First-principles data

formula & space group & theory & remark & result \\
\hline
CoPtSi4 & P4/mmm & HISS & - & volume 13.7 Å³ per atom \\
Hf2ZrZn3Al6 & C2/m & HSE03+SOC & - & volume 16.7 Å³ per atom \\
Mo$_5$Ru & No. 123 & LDA+SOC & doubtful: it includes the strain energy of another functional's geometry & energy of formation 0.13 eV per atom \\
Ag$_2$Br$_3$Cl$_2$Cs$_3$ & No. 139 & DFT-r2SCAN & - & lowest optical phonon at the zone centre (negative if imaginary) 15.91 cm⁻¹; mean electronic relative permittivity 2.884; long-wavelength refractive index (mean over directions) 1.698; birefringence (extraordinary less ordinary index) -0.033 \\